Simulation summary

| formula | system | functional | remark | relative energy of the initial configuration (zero: neutral passivated defect alone + gaseous H2S) [eV] | energy of the transition state with respect to a lone neutral passivated site and a free H2S molecule [eV] | energy of the reaction end point, taking the isolated charge-neutral passivated site plus H2S(g) as zero [eV] |
|---|---|---|---|---|---|---|
| near-interface Si dangling bond with two O and one Si back-bonds at SiO2 on Si(001) (model 2) | 0.9 Å into the amorphous SiO2 from interface 1, total charge 0, reaction: Si-H + H2S → Si-SH + H2 | r2SCAN+rVV10 | one path at one site in one model; not checked against measurements | -0.35 | 1.31 | 0.00 |